Calculated properties

Within WC, Sb2 Si1 Zr6 in No. 189 is found to have a DOS near EF (about ±0.2 eV) of 0.454 states/eV per atom.
Ag3 Au1 Ba3 In2 in No. 8 (under biaxial strain of -0.5% in the (100) plane) was studied in r²SCAN, where its DOS near EF (about ±0.2 eV) equals 0.642 states/eV per atom, its energy relative to the unstrained structure equals 0.376 meV/atom and its ⟨σ∥⟩ (tension positive) equals -0.304 GPa.
Cd4 Cu1 O5 in No. 160 (under 8 GPa) was studied in SOGGA, where its DOS near EF (about ±0.2 eV) equals 0.335 states/eV per atom, its degree of spin polarisation around EF equals -52.75 % and its max. atomic spin moment ms equals 0.409 μ_B.
Fe4 Mn1 V5 in No. 123 was studied in rVV10, where its DOS near EF (about ±0.2 eV) equals 1.181 states/eV per atom, its degree of spin polarisation around EF equals 58.84 %, its arithmetic mean of the Voigt and Reuss shear moduli equals 76.31 GPa, its E_Hill equals 204.8 GPa, its c11 equals 312.6 GPa and its c12 equals 165.4 GPa.
Within r²SCAN, GeSb3 in R-3m (on the lattice of SnSb3) is found to have a DOS near EF (about ±0.2 eV) of 0.436 states/eV per atom.
W2Ru3Ni in Cm (-1.2% biaxial strain in the (100) plane) was studied in r²SCAN, where its DOS near EF (about ±0.2 eV) equals 0.976 states/eV per atom, its energy relative to the unstrained structure equals 4.573 meV/atom and its ⟨σ∥⟩ (tension positive) equals -4.403 GPa.
Within GAM, Pd5Cu3 in P4/mmm (on the lattice of Au5Cu3) (remark: doubtful: it relaxed to a cell whose proportions differ from the given one's by over 8%) is found to have a DOS near EF (about ±0.2 eV) of 1.394 states/eV per atom.
Within r²SCAN, FeTi2Si2 in P4/mbm is found to have a DOS near EF (about ±0.2 eV) of 0.444 states/eV per atom, a degree of spin polarisation around EF of -19.72 % and a max. atomic spin moment ms of 2.273 μ_B.